amorphous Si36O75H6 cell representing SiO2 with one OH per six silicon atoms, one NH3 molecule, transition-state structure in one cell's limiting constriction, whose centre lies 0.6 Å from the nearest atom of the undistorted network, shortest contact 2.01 Å from guest H to host O
functional: r2SCAN+rVV10
remark: the glass is a bond-switching model; what the saddle joins is unconfirmed; the barrier is only a lower bound for its path; a lower path may be missing
Bader charge of the molecule: 0.04 e
longest bond length in the molecule: 1.025 Å
largest displacement of an atom of the glass: 2.10 Å
strain energy of the glass: 2.17 eV

organosilicate glass (SiCOH) with one methyl group to each Si (modelled as Si22C22O33H66), one H2O molecule, at one cell's bottleneck, centred 1.41 Å from the nearest atom of the undisturbed glass, closest contact H to O 2.10 Å, at the transition state
functional: r2SCAN+rVV10
remark: the glass is a bond-switching model
Bader charge of the molecule: 0.00 e
longest bond length in the molecule: 0.971 Å
largest displacement of an atom of the glass: 1.38 Å
strain energy of the glass: 0.38 eV

vitreous Ta2O5, one N2 molecule, at rest in the lowest-energy site of one cell, centered 3.24 Å from the nearest atom of the pristine glass, shortest contact N–O 2.96 Å
functional: r2SCAN+rVV10
remark: a learned potential made the glass
Bader charge of the molecule: -0.01 e
bond length in the molecule: 1.113 Å
largest displacement of an atom of the glass: 0.05 Å
strain energy of the glass: 0.01 eV

amorphous C96H54 (a-C:H, [H] = 36 at.%), one H2 molecule, site of lowest insertion energy in one supercell, nearest atom of the unperturbed glass 2.58 Å from its center, tightest contact H–H 2.43 Å, thermal motion neglected
functional: r2SCAN+rVV10
remark: the glass is a bond-switching model
Bader charge of the molecule: -0.01 e
bond length in the molecule: 0.749 Å
largest displacement of an atom of the glass: 0.01 Å
strain energy of the glass: 0.00 eV

regular-density glassy SiO2 (structure created by bond switching), one H2O molecule, transition-state structure in one cell's limiting constriction, whose centre lies 2.47 Å from the nearest atom of the undistorted network, shortest contact 1.75 Å from guest H to host O
functional: r2SCAN+rVV10
remark: the glass is a bond-switching model; a lower path may be missing
Bader charge of the molecule: -0.03 e
longest bond length in the molecule: 0.967 Å
largest displacement of an atom of the glass: 0.19 Å
strain energy of the glass: 0.13 eV

P-doped silica glass (PSG, atomic P/Si = 1/8, Si32P4O74 supercell), one NO molecule, at rest in the lowest-energy site of one cell, centered 2.73 Å from the nearest atom of the pristine glass, shortest contact N–O 2.63 Å
functional: r2SCAN+rVV10
remark: the glass is a bond-switching model; the search can miss sites where the gas takes an electron or reacts
Bader charge of the molecule: -0.02 e
share of the free molecule's spin that stays on it: 0.97
bond length in the molecule: 1.165 Å
largest displacement of an atom of the glass: 0.10 Å
strain energy of the glass: 0.02 eV

amorphous Si2N2O, one H2 molecule, at one cell's bottleneck, in a ring of 5 Si and 5 N atoms, centred 2.09 Å from the nearest atom of the undisturbed glass, closest contact H to O 2.21 Å, at the transition state
functional: r2SCAN+rVV10
remark: a learned potential made the glass
Bader charge of the molecule: -0.03 e
bond length in the molecule: 0.740 Å
largest displacement of an atom of the glass: 0.20 Å
strain energy of the glass: 0.18 eV

amorphous HfSiO4, one H2 molecule, at one cell's lowest site, centred 2.56 Å from the nearest atom of the undisturbed glass, closest contact H to O 2.45 Å, at rest
functional: r2SCAN+rVV10
remark: a learned potential made the glass
Bader charge of the molecule: 0.02 e
bond length in the molecule: 0.758 Å
largest displacement of an atom of the glass: 0.06 Å
strain energy of the glass: 0.03 eV

borophosphosilicate glass (BPSG) with 3 B and 2 P atoms per 14 Si atoms (Si28B6P4O75 cell), one CH4 molecule, at rest in the lowest-energy site of one cell, centered 3.03 Å from the nearest atom of the pristine glass, shortest contact H–O 2.47 Å
functional: r2SCAN+rVV10
remark: the glass is a bond-switching model
Bader charge of the molecule: 0.02 e
longest bond length in the molecule: 1.095 Å
largest displacement of an atom of the glass: 0.12 Å
strain energy of the glass: 0.01 eV

organosilicate glass (SiCOH) with two methyl groups to three Si (modelled as Si27C18O45H54), one NO molecule, at one cell's bottleneck, centred 1.71 Å from the nearest atom of the undisturbed glass, closest contact O to H 2.52 Å, at the transition state
functional: r2SCAN+rVV10
remark: the glass is a bond-switching model; the search can miss sites where the gas takes an electron or reacts; what the saddle joins is unconfirmed; the top is approximate, as no saddle converged
Bader charge of the molecule: -0.01 e
share of the free molecule's spin that stays on it: 0.97
bond length in the molecule: 1.165 Å
largest displacement of an atom of the glass: 1.23 Å
strain energy of the glass: 0.20 eV

amorphous sp²-bonded BN, one H2 molecule, at one cell's lowest site, centred 2.88 Å from the nearest atom of the undisturbed glass, closest contact H to N 2.68 Å, at rest
functional: r2SCAN+rVV10
remark: the glass is a bond-switching model; for the intact gas, which may also react with the glass
Bader charge of the molecule: -0.01 e
bond length in the molecule: 0.749 Å
largest displacement of an atom of the glass: 0.05 Å
strain energy of the glass: 0.00 eV

low-k organosilicate glass (SiCOH) with a 1:3 CH3:Si ratio (Si30C10O55H30 supercell), one H2O molecule, transition-state structure in one cell's limiting constriction, whose centre lies 0.85 Å from the nearest atom of the undistorted network, shortest contact 1.95 Å from guest H to host O
functional: r2SCAN+rVV10
remark: the glass is a bond-switching model; a lower path may be missing
Bader charge of the molecule: -0.02 e
longest bond length in the molecule: 0.969 Å
largest displacement of an atom of the glass: 1.91 Å
strain energy of the glass: 0.35 eV